Formula & Case & Functional & Remark & Result \\
\hline
N interstitial in an electrode/dielectric/electrode stack of amorphous Al2O3 between TiN(001) & 1.7 Å from the terminating plane of the electrode at interface 1, density per area 8.6×10¹³ cm⁻² & DFT (r2SCAN) & one site in one model & number of Bader electrons that the electrode gains from the defect -1.59; length of the N atom's shortest bond, to Al 1.87 Å; Bader charge of the N atom -1.85 e \\
oxygen vacancy in an orthorhombic Hf0.5Zr0.5O2 capacitor with TiN(111) electrodes and 5.6 additional oxygen atoms per nm² & interface 1, 1.5 Å from the electrode's outermost plane, site bonded to 2 Hf and 3 Ti, 6.3×10¹³ /cm² & hybrid DFT (HSE06) & one site in one model; the defect moves or rebonds away from this site; run without spin & number of Bader electrons that the electrode gains from the defect 1.43 \\